Relaxed structures from a DFT study of these cases:
- tricarbonyl(1,3-cyclohexadiene)ruthenium adsorbed on a full inhibitor layer of trimethoxy(propyl)silane (bound by Si(nPr)(OMe)3 → SiC5H13O2* + CH3O*; 1.7 per nm²) on bare TiN(100)
- the reaction Ru(chd)(CO)3 → Ru(chd)(CO)2* + CO* (Ru(chd)(CO)3 = tricarbonyl(1,3-cyclohexadiene)ruthenium) at a full inhibitor layer of trimethoxy(propyl)silane (bound by Si(nPr)(OMe)3 → SiC5H13O2* + CH3O*; 1.7 per nm²) on bare TiN(100)
- the reaction [CH3O]* + Ru(chd)(CO)3 → [CH3O]Ru(chd)(CO)2* + CO (Ru(chd)(CO)3 = tricarbonyl(1,3-cyclohexadiene)ruthenium) at a full inhibitor layer of trimethoxy(propyl)silane (bound by Si(nPr)(OMe)3 → SiC5H13O2* + CH3O*; 1.7 per nm²) on bare TiN(100)
- tricarbonyl(1,3-cyclohexadiene)ruthenium adsorbed on a full inhibitor layer of trimethoxy(propyl)silane (bound by Si(nPr)(OMe)3 → SiC5H13O2* + CH3O*; 1.7 per nm²), less one molecule per cell, on bare TiN(100)
- the reaction Ru(chd)(CO)3 → Ru(chd)(CO)2* + CO* (Ru(chd)(CO)3 = tricarbonyl(1,3-cyclohexadiene)ruthenium) at a full inhibitor layer of trimethoxy(propyl)silane (bound by Si(nPr)(OMe)3 → SiC5H13O2* + CH3O*; 1.7 per nm²), less one molecule per cell, on bare TiN(100)
- the reaction [CH3O]* + Ru(chd)(CO)3 → [CH3O]Ru(chd)(CO)2* + CO (Ru(chd)(CO)3 = tricarbonyl(1,3-cyclohexadiene)ruthenium) at a full inhibitor layer of trimethoxy(propyl)silane (bound by Si(nPr)(OMe)3 → SiC5H13O2* + CH3O*; 1.7 per nm²), less one molecule per cell, on bare TiN(100)

They can include metastable forms and reference structures, such as a clean host or a free molecule. Learned potentials proposed many of the starting structures, and made any amorphous part.

A slab (C26H56N80O11RuSi3Ti80), relaxed in r2SCAN+rVV10 with the first 80 atoms held:
257
Lattice="13.3585 0 0 0 13.3585 0 0 0 30" pbc="T T F"
N 0 0 6
N 6.679 0 6
Ti 4.676 0.668 6
Ti 11.355 0.668 6
N 2.672 1.336 6
N 9.351 1.336 6
Ti 0.668 2.004 6
Ti 7.347 2.004 6
N 5.343 2.672 6
N 12.023 2.672 6
Ti 3.34 3.34 6
Ti 10.019 3.34 6
N 1.336 4.008 6
N 8.015 4.008 6
Ti 6.011 4.676 6
Ti 12.691 4.676 6
N 4.008 5.343 6
N 10.687 5.343 6
Ti 2.004 6.011 6
Ti 8.683 6.011 6
N 0 6.679 6
N 6.679 6.679 6
Ti 4.676 7.347 6
Ti 11.355 7.347 6
N 2.672 8.015 6
N 9.351 8.015 6
Ti 0.668 8.683 6
Ti 7.347 8.683 6
N 5.343 9.351 6
N 12.023 9.351 6
Ti 3.34 10.019 6
Ti 10.019 10.019 6
N 1.336 10.687 6
N 8.015 10.687 6
Ti 6.011 11.355 6
Ti 12.691 11.355 6
N 4.008 12.023 6
N 10.687 12.023 6
Ti 2.004 12.691 6
Ti 8.683 12.691 6
Ti 0 0 8.112
Ti 6.679 0 8.112
N 4.676 0.668 8.112
N 11.355 0.668 8.112
Ti 2.672 1.336 8.112
Ti 9.351 1.336 8.112
N 0.668 2.004 8.112
N 7.347 2.004 8.112
Ti 5.343 2.672 8.112
Ti 12.023 2.672 8.112
N 3.34 3.34 8.112
N 10.019 3.34 8.112
Ti 1.336 4.008 8.112
Ti 8.015 4.008 8.112
N 6.011 4.676 8.112
N 12.691 4.676 8.112
Ti 4.008 5.343 8.112
Ti 10.687 5.343 8.112
N 2.004 6.011 8.112
N 8.683 6.011 8.112
Ti 0 6.679 8.112
Ti 6.679 6.679 8.112
N 4.676 7.347 8.112
N 11.355 7.347 8.112
Ti 2.672 8.015 8.112
Ti 9.351 8.015 8.112
N 0.668 8.683 8.112
N 7.347 8.683 8.112
Ti 5.343 9.351 8.112
Ti 12.023 9.351 8.112
N 3.34 10.019 8.112
N 10.019 10.019 8.112
Ti 1.336 10.687 8.112
Ti 8.015 10.687 8.112
N 6.011 11.355 8.112
N 12.691 11.355 8.112
Ti 4.008 12.023 8.112
Ti 10.687 12.023 8.112
N 2.004 12.691 8.112
N 8.683 12.691 8.112
Ti 4.662 0.694 10.234
Ti 11.347 0.667 10.208
N 9.346 1.333 10.221
Ti 0.7 1.991 10.191
Ti 7.343 1.996 10.223
N 5.345 2.674 10.247
N 12.038 2.669 10.228
Ti 3.345 3.328 10.22
Ti 10.015 3.334 10.217
N 1.336 4.009 10.228
N 8.001 4.007 10.231
Ti 5.969 4.67 10.21
Ti 12.689 4.693 10.218
N 10.689 5.35 10.231
Ti 2.025 6.024 10.238
Ti 8.69 6.012 10.218
N 0.008 6.672 10.23
N 6.672 6.68 10.231
Ti 4.658 7.35 10.223
Ti 11.368 7.354 10.186
N 9.353 8.016 10.238
Ti 0.661 8.663 10.242
Ti 7.332 8.699 10.231
N 12.021 9.345 10.241
Ti 3.344 10.004 10.184
Ti 10.03 10.014 10.209
N 1.344 10.687 10.239
N 8.022 10.689 10.226
Ti 12.687 11.332 10.239
Ti 6.017 11.364 10.239
N 4.008 12.021 10.242
N 10.688 12.022 10.245
Ti 2.018 12.715 10.202
Ti 8.679 12.692 10.215
N -0.001 13.354 10.232
N 6.677 0.003 10.25
N 2.671 1.34 10.263
N 4.002 5.342 10.264
N 2.67 8.021 10.251
N 5.337 9.355 10.251
Ti 9.46 1.316 12.218
Ti 12.044 2.68 12.204
Ti 1.352 4.005 12.213
Ti 8.04 4.1 12.203
Ti 10.661 5.253 12.21
Ti 6.66 6.664 12.213
Ti 9.247 8.029 12.226
Ti 1.258 10.716 12.215
Ti 8.055 10.7 12.248
Ti 4.013 12.123 12.216
Ti 13.34 13.35 12.219
N 0.647 2.005 12.314
Ti 5.208 2.711 12.289
N 3.317 3.336 12.34
N 6.027 4.679 12.31
Ti 0.085 6.629 12.271
N 4.683 7.362 12.326
Ti 2.636 7.909 12.301
N 0.658 8.688 12.347
Ti 5.484 9.355 12.301
Ti 12.032 9.459 12.292
N 10.022 10.01 12.324
Ti 10.682 12.016 12.264
N 1.997 12.685 12.343
N 8.706 12.698 12.335
Ti 6.69 13.231 12.295
N 4.663 0.673 12.355
N 11.373 0.673 12.368
N 10.025 3.337 12.374
N 12.684 4.657 12.366
N 2.001 5.99 12.402
N 8.678 6.009 12.387
N 7.361 8.679 12.415
N 6.013 11.359 12.379
N 12.691 11.367 12.418
Ti 2.609 1.311 12.54
Ti 4.013 5.368 12.502
N 7.392 2.029 12.604
N 11.289 7.305 12.686
N 3.316 10.082 12.691
H 10.059 1.545 14.29
Si 7.137 1.901 14.282
Si 11.657 7.421 14.342
O 2.455 1.413 14.404
O 4.191 5.391 14.4
Si 3.456 9.807 14.361
H 8.237 11.006 14.366
O 6.826 0.288 14.492
O 5.699 2.697 14.499
O 13.168 6.715 14.523
O 11.923 9.057 14.512
O 5.102 9.589 14.548
O 2.739 8.321 14.55
H 5.779 6.69 14.66
H 2.072 3.397 14.818
H 9.455 9.778 14.824
H 8.576 6.842 14.857
H 0.519 9.564 14.892
H 0.684 2.284 15.005
H 12.865 4.711 15.009
C 1.773 2.378 15.132
H 6.107 4.988 15.064
C 5.332 5.768 15.085
H 1.885 11.515 15.126
H 8.66 3.564 15.163
H 1.162 5.331 15.168
C 8.954 10.691 15.189
C 9.752 1.699 15.335
C 0.11 5.565 15.321
H 6.803 8.786 15.339
H 4.069 12.69 15.317
C 8.459 2.513 15.426
C 12.899 9.667 15.364
H 11.142 3.338 15.528
H 10.621 5.562 15.482
H 12.62 10.711 15.486
O 9.806 11.698 15.516
C 10.575 6.65 15.647
C 2.74 11.006 15.594
H 6.428 11.959 15.555
H 9.614 0.687 15.72
H 4.392 1.66 15.729
C 4.934 2.604 15.711
H 4.229 3.431 15.707
H 2.873 6.615 15.668
C 5.831 9.133 15.687
C 6.895 12.924 15.729
C 9.111 7.072 15.788
C 2.553 7.648 15.799
H 11.832 1.757 15.945
H 9.054 8.153 15.924
C 10.935 2.375 16.008
H 8.263 10.401 15.997
H 7.938 12.78 16.015
H 5.107 5.989 16.14
H 1.501 7.697 16.077
C 3.695 12.069 16.143
H 1.994 2.295 16.204
H 5.316 8.31 16.183
H 12.914 9.184 16.341
H 13.293 5.78 16.378
H 5.976 9.953 16.394
H 2.311 10.435 16.429
H 6.344 0.099 16.507
H 8.109 2.527 16.466
H 5.602 2.69 16.574
H 11.089 6.806 16.608
H 3.147 8.122 16.585
H 4.567 11.58 16.585
H 2.18 0.119 16.75
H 8.455 5.295 16.856
C 8.424 6.382 16.961
H 7.376 6.681 17.04
H 10.849 9.1 16.979
H 10.728 2.563 17.065
C 3.029 12.954 17.184
O 13.044 12.995 17.232
C 11.969 12.569 17.318
H 3.727 0.334 17.586
Ru 10.283 11.846 17.677
H 8.918 6.641 17.901
H 8.546 9.492 17.883
C 10.767 9.697 17.882
C 9.408 0.1 18.049
H 2.656 12.356 18.02
H 12.838 9.542 18.442
C 9.426 9.923 18.35
O 8.887 1.051 18.466
C 11.855 9.49 18.921
H 11.778 8.484 19.357
C 9.308 10.868 19.383
H 8.341 11.189 19.755
C 10.561 11.465 19.783
C 11.752 10.557 20.025
H 12.658 11.168 20.051
H 10.491 12.308 20.464
H 11.668 10.085 21.012

A slab (C21H40N80O9RuSi2Ti80), relaxed in r2SCAN+rVV10 with the first 80 atoms held:
233
Lattice="13.3585 0 0 0 13.3585 0 0 0 27.5" pbc="T T F"
N 0 0 6
N 6.679 0 6
Ti 4.676 0.668 6
Ti 11.355 0.668 6
N 2.672 1.336 6
N 9.351 1.336 6
Ti 0.668 2.004 6
Ti 7.347 2.004 6
N 5.343 2.672 6
N 12.023 2.672 6
Ti 3.34 3.34 6
Ti 10.019 3.34 6
N 1.336 4.008 6
N 8.015 4.008 6
Ti 6.011 4.676 6
Ti 12.691 4.676 6
N 4.008 5.343 6
N 10.687 5.343 6
Ti 2.004 6.011 6
Ti 8.683 6.011 6
N 0 6.679 6
N 6.679 6.679 6
Ti 4.676 7.347 6
Ti 11.355 7.347 6
N 2.672 8.015 6
N 9.351 8.015 6
Ti 0.668 8.683 6
Ti 7.347 8.683 6
N 5.343 9.351 6
N 12.023 9.351 6
Ti 3.34 10.019 6
Ti 10.019 10.019 6
N 1.336 10.687 6
N 8.015 10.687 6
Ti 6.011 11.355 6
Ti 12.691 11.355 6
N 4.008 12.023 6
N 10.687 12.023 6
Ti 2.004 12.691 6
Ti 8.683 12.691 6
Ti 0 0 8.112
Ti 6.679 0 8.112
N 4.676 0.668 8.112
N 11.355 0.668 8.112
Ti 2.672 1.336 8.112
Ti 9.351 1.336 8.112
N 0.668 2.004 8.112
N 7.347 2.004 8.112
Ti 5.343 2.672 8.112
Ti 12.023 2.672 8.112
N 3.34 3.34 8.112
N 10.019 3.34 8.112
Ti 1.336 4.008 8.112
Ti 8.015 4.008 8.112
N 6.011 4.676 8.112
N 12.691 4.676 8.112
Ti 4.008 5.343 8.112
Ti 10.687 5.343 8.112
N 2.004 6.011 8.112
N 8.683 6.011 8.112
Ti 0 6.679 8.112
Ti 6.679 6.679 8.112
N 4.676 7.347 8.112
N 11.355 7.347 8.112
Ti 2.672 8.015 8.112
Ti 9.351 8.015 8.112
N 0.668 8.683 8.112
N 7.347 8.683 8.112
Ti 5.343 9.351 8.112
Ti 12.023 9.351 8.112
N 3.34 10.019 8.112
N 10.019 10.019 8.112
Ti 1.336 10.687 8.112
Ti 8.015 10.687 8.112
N 6.011 11.355 8.112
N 12.691 11.355 8.112
Ti 4.008 12.023 8.112
Ti 10.687 12.023 8.112
N 2.004 12.691 8.112
N 8.683 12.691 8.112
Ti 11.342 0.641 10.205
Ti 4.684 0.67 10.241
N 2.669 1.34 10.236
N 9.344 1.336 10.232
Ti 0.661 2.001 10.201
Ti 7.334 1.997 10.206
N 5.344 2.67 10.24
N 12.028 2.668 10.233
Ti 10.023 3.335 10.227
Ti 3.361 3.357 10.22
N 1.338 4.006 10.233
N 8.006 4.002 10.236
Ti 5.982 4.672 10.215
Ti 12.693 4.703 10.224
N 10.692 5.352 10.239
Ti 2.017 6.016 10.216
Ti 8.689 6.01 10.229
N 0.005 6.68 10.234
N 6.674 6.68 10.233
Ti 4.658 7.323 10.209
Ti 11.362 7.355 10.172
N 2.671 8.019 10.233
N 9.359 8.021 10.244
Ti 0.655 8.668 10.243
Ti 7.351 8.685 10.213
N 5.344 9.348 10.237
N 12.023 9.348 10.246
Ti 3.346 10.015 10.221
Ti 10.045 10.036 10.22
N 1.332 10.684 10.238
N 8.014 10.687 10.239
Ti 12.664 11.349 10.224
Ti 5.998 11.383 10.246
N 4.005 12.021 10.241
Ti 2.018 12.683 10.212
Ti 8.696 12.689 10.222
N 0.002 13.354 10.234
N 6.686 0.003 10.255
N 4.003 5.343 10.263
N 10.684 12.022 10.263
Ti 2.644 1.311 12.217
Ti 9.452 1.321 12.22
Ti 12.049 2.686 12.217
Ti 1.35 3.981 12.216
Ti 8.046 4.1 12.213
Ti 10.665 5.26 12.224
Ti 6.659 6.677 12.217
Ti 9.254 8.022 12.233
Ti 5.362 9.369 12.224
Ti 1.361 10.685 12.216
Ti 8.038 10.679 12.226
Ti 13.34 13.347 12.222
Ti 5.216 2.734 12.278
N 6.023 4.685 12.328
Ti 0.12 6.629 12.27
N 4.685 7.364 12.337
Ti 2.683 8.025 12.259
N 0.667 8.693 12.349
Ti 12.045 9.478 12.292
N 10.009 10.006 12.344
Ti 3.977 12.03 12.289
N 8.679 12.697 12.332
Ti 6.638 13.224 12.298
N 4.664 0.675 12.36
N 11.369 0.683 12.357
N 0.666 1.997 12.381
N 3.314 3.328 12.37
N 10.024 3.335 12.397
N 12.695 4.667 12.382
N 2.005 6.005 12.357
N 8.676 6.015 12.401
N 7.342 8.68 12.388
N 3.336 10.014 12.366
N 6.012 11.332 12.41
N 12.709 11.363 12.372
N 1.988 12.694 12.368
Ti 3.989 5.376 12.512
Ti 10.666 12.028 12.519
N 7.383 2.029 12.657
N 11.302 7.307 12.738
Si 7.065 1.915 14.314
O 4.089 5.4 14.407
Si 11.736 7.447 14.369
O 10.605 12.011 14.411
O 5.595 2.678 14.491
O 13.27 6.792 14.506
O 11.928 9.097 14.52
O 6.825 0.292 14.575
H 9.763 1.131 14.593
O 2.661 7.961 14.602
O 3.897 12.05 14.6
H 8.753 7.197 14.834
H 8.625 11.555 14.779
H 5.522 6.823 14.863
H 11.052 3.231 15.013
H 8.617 3.585 15.098
H 13.244 4.812 15.142
H 5.992 5.131 15.161
H 1.462 5.654 15.189
C 5.143 5.834 15.191
H 9.794 10.288 15.2
C 9.641 11.376 15.175
H 4.109 1.464 15.272
H 0.411 9.583 15.337
H 3.848 3.238 15.36
C 0.389 5.758 15.367
C 3.218 8.631 15.362
H 12.504 10.859 15.353
C 9.617 1.706 15.522
C 4.577 2.435 15.461
C 8.353 2.586 15.476
H 10.637 5.634 15.546
C 12.707 9.796 15.489
C 3.869 11.344 15.53
C 10.675 6.721 15.711
O 6.903 9.379 15.719
H 6.647 11.949 15.687
H 11.76 1.821 15.821
C 10.893 2.484 15.799
C 9.254 7.281 15.808
C 6.639 13.024 15.84
H 9.294 8.349 16.037
C 5.825 9.543 16.086
H 4.836 5.949 16.243
H 9.649 11.747 16.213
H 9.487 0.921 16.272
H 5.682 13.312 16.28
H 0.213 6.025 16.413
H 5.005 2.449 16.468
H 7.957 2.753 16.484
H 12.415 9.491 16.499
H 7.453 13.291 16.519
H 8.331 5.496 16.619
Ru 4.01 9.774 16.612
H 11.19 6.845 16.675
H 10.836 3.015 16.755
C 8.408 6.561 16.851
H 7.395 6.968 16.89
H 0.999 8.22 17.336
H 1.384 10.677 17.479
H 8.852 6.653 17.846
H 2.719 6.757 17.773
C 2.13 9.968 17.824
C 1.608 8.587 18.165
C 4.102 8.279 18.341
H 4.963 7.619 18.379
C 2.755 7.607 18.46
C 3.224 10.51 18.568
C 4.288 9.609 18.819
H 3.312 11.564 18.8
H 0.937 8.662 19.03
H 5.218 9.948 19.259
H 2.648 7.191 19.47

A slab (C21H40N80O9RuSi2Ti80), relaxed in r2SCAN+rVV10 with the first 80 atoms held:
233
Lattice="13.3585 0 0 0 13.3585 0 0 0 27.5" pbc="T T F"
N 0 0 6
N 6.679 0 6
Ti 4.676 0.668 6
Ti 11.355 0.668 6
N 2.672 1.336 6
N 9.351 1.336 6
Ti 0.668 2.004 6
Ti 7.347 2.004 6
N 5.343 2.672 6
N 12.023 2.672 6
Ti 3.34 3.34 6
Ti 10.019 3.34 6
N 1.336 4.008 6
N 8.015 4.008 6
Ti 6.011 4.676 6
Ti 12.691 4.676 6
N 4.008 5.343 6
N 10.687 5.343 6
Ti 2.004 6.011 6
Ti 8.683 6.011 6
N 0 6.679 6
N 6.679 6.679 6
Ti 4.676 7.347 6
Ti 11.355 7.347 6
N 2.672 8.015 6
N 9.351 8.015 6
Ti 0.668 8.683 6
Ti 7.347 8.683 6
N 5.343 9.351 6
N 12.023 9.351 6
Ti 3.34 10.019 6
Ti 10.019 10.019 6
N 1.336 10.687 6
N 8.015 10.687 6
Ti 6.011 11.355 6
Ti 12.691 11.355 6
N 4.008 12.023 6
N 10.687 12.023 6
Ti 2.004 12.691 6
Ti 8.683 12.691 6
Ti 0 0 8.112
Ti 6.679 0 8.112
N 4.676 0.668 8.112
N 11.355 0.668 8.112
Ti 2.672 1.336 8.112
Ti 9.351 1.336 8.112
N 0.668 2.004 8.112
N 7.347 2.004 8.112
Ti 5.343 2.672 8.112
Ti 12.023 2.672 8.112
N 3.34 3.34 8.112
N 10.019 3.34 8.112
Ti 1.336 4.008 8.112
Ti 8.015 4.008 8.112
N 6.011 4.676 8.112
N 12.691 4.676 8.112
Ti 4.008 5.343 8.112
Ti 10.687 5.343 8.112
N 2.004 6.011 8.112
N 8.683 6.011 8.112
Ti 0 6.679 8.112
Ti 6.679 6.679 8.112
N 4.676 7.347 8.112
N 11.355 7.347 8.112
Ti 2.672 8.015 8.112
Ti 9.351 8.015 8.112
N 0.668 8.683 8.112
N 7.347 8.683 8.112
Ti 5.343 9.351 8.112
Ti 12.023 9.351 8.112
N 3.34 10.019 8.112
N 10.019 10.019 8.112
Ti 1.336 10.687 8.112
Ti 8.015 10.687 8.112
N 6.011 11.355 8.112
N 12.691 11.355 8.112
Ti 4.008 12.023 8.112
Ti 10.687 12.023 8.112
N 2.004 12.691 8.112
N 8.683 12.691 8.112
N 6.686 0.003 10.248
Ti 11.345 0.639 10.207
Ti 4.687 0.681 10.235
N 2.669 1.34 10.237
N 9.346 1.336 10.234
Ti 0.662 2.001 10.201
Ti 7.335 1.997 10.2
N 5.344 2.672 10.239
N 12.028 2.668 10.235
Ti 10.022 3.334 10.228
Ti 3.358 3.356 10.222
N 1.338 4.007 10.234
N 8.005 4.001 10.238
Ti 5.981 4.669 10.218
Ti 12.693 4.702 10.224
N 10.691 5.351 10.239
Ti 2.018 6.019 10.221
Ti 8.688 6.009 10.228
N 0.005 6.68 10.235
N 6.674 6.679 10.233
Ti 4.659 7.324 10.209
Ti 11.362 7.355 10.174
N 2.671 8.017 10.229
N 9.359 8.022 10.244
Ti 0.654 8.669 10.245
Ti 7.351 8.684 10.213
N 5.345 9.348 10.237
N 12.022 9.348 10.247
Ti 3.341 10.003 10.214
Ti 10.043 10.038 10.222
N 1.332 10.684 10.237
N 8.017 10.686 10.237
Ti 12.665 11.348 10.225
Ti 6.011 11.379 10.238
N 4.004 12.021 10.237
Ti 2.005 12.687 10.206
Ti 8.695 12.691 10.221
N 0 13.355 10.234
N 4.003 5.344 10.265
N 10.684 12.023 10.264
Ti 2.646 1.306 12.219
Ti 9.452 1.322 12.222
Ti 12.048 2.685 12.218
Ti 1.351 3.981 12.218
Ti 8.045 4.098 12.215
Ti 10.663 5.258 12.224
Ti 6.658 6.676 12.216
Ti 9.252 8.024 12.232
Ti 5.362 9.369 12.224
Ti 1.363 10.688 12.216
Ti 8.036 10.683 12.224
Ti 3.982 12.021 12.226
Ti 13.341 13.346 12.225
Ti 5.214 2.732 12.279
N 6.021 4.684 12.332
Ti 0.119 6.631 12.27
N 4.687 7.366 12.338
Ti 2.681 8.025 12.257
Ti 12.047 9.479 12.293
N 10.009 10.006 12.345
N 8.679 12.697 12.329
Ti 6.638 13.228 12.289
N 4.66 0.664 12.37
N 11.368 0.682 12.36
N 0.667 1.996 12.383
N 3.314 3.327 12.373
N 10.025 3.334 12.402
N 12.695 4.667 12.382
N 2.005 6.006 12.364
N 8.675 6.014 12.4
N 0.666 8.694 12.354
N 7.342 8.681 12.396
N 3.341 10.025 12.379
N 6.004 11.338 12.419
N 12.709 11.363 12.375
N 2 12.688 12.379
Ti 3.99 5.38 12.506
Ti 10.663 12.028 12.519
N 7.383 2.032 12.67
N 11.3 7.305 12.738
Si 7.049 1.897 14.322
O 4.085 5.415 14.415
Si 11.725 7.441 14.369
O 10.589 12.001 14.415
O 6.821 0.262 14.526
O 5.581 2.659 14.496
O 13.258 6.783 14.526
O 11.925 9.089 14.526
H 9.731 1.101 14.617
O 2.688 8.029 14.574
H 8.728 7.098 14.795
H 8.601 11.569 14.786
H 13.229 4.761 15.01
H 6.063 5.24 14.991
H 5.412 6.897 14.984
H 11.042 3.157 15.133
H 8.605 3.545 15.139
H 1.423 5.618 15.223
C 5.154 5.838 15.182
H 9.754 10.272 15.166
C 9.619 11.363 15.168
H 4.028 1.546 15.298
C 0.339 5.694 15.34
H 6.023 11.937 15.325
H 3.876 3.332 15.368
C 3.148 8.637 15.436
H 0.387 9.577 15.386
H 12.472 10.845 15.391
C 4.556 2.487 15.475
C 8.323 2.547 15.507
C 12.678 9.782 15.517
C 9.568 1.645 15.561
H 10.64 5.639 15.588
C 10.65 6.732 15.714
O 3.137 12.357 15.674
C 6.408 12.892 15.674
C 9.213 7.258 15.768
H 11.704 1.717 15.925
C 10.848 2.394 15.896
H 9.218 8.338 15.936
H 5.619 0.059 16.217
O 6.776 9.554 16.169
C 3.43 11.355 16.153
H 9.64 11.705 16.216
H 9.4 0.839 16.281
H 4.928 5.758 16.258
H 7.259 12.715 16.335
H 0.088 5.875 16.388
C 5.663 9.626 16.437
H 4.991 2.484 16.479
H 7.915 2.711 16.512
H 12.367 9.461 16.518
H 8.338 5.495 16.676
H 11.146 6.903 16.681
C 8.378 6.574 16.844
H 7.353 6.95 16.848
H 10.771 2.902 16.862
Ru 3.803 9.637 16.902
H 0.864 7.851 17.276
H 2.663 6.421 17.45
H 8.807 6.74 17.836
H 1.135 10.249 17.836
C 1.914 9.528 18.068
H 4.856 7.283 18.221
C 1.457 8.088 18.162
C 2.654 7.132 18.28
C 3.961 7.894 18.285
C 2.976 9.995 18.912
H 0.786 7.976 19.023
C 4.075 9.113 19.029
H 2.58 6.535 19.198
H 2.999 10.988 19.344
H 4.979 9.407 19.551
